Computed values

ordered Hf0.5Ti0.5O2 (space group P2_1, no. 4) by DFT-HSE06 -> calculated VBM–CBM gap 4.32 eV; vs measured: Hf0.5Ti0.5O2 (orthorhombic, Pbcn): optical gap = 3.42 eV (film, as deposited, indirect allowed transition, XPS Hf:Ti 0.48:0.52, optical absorption)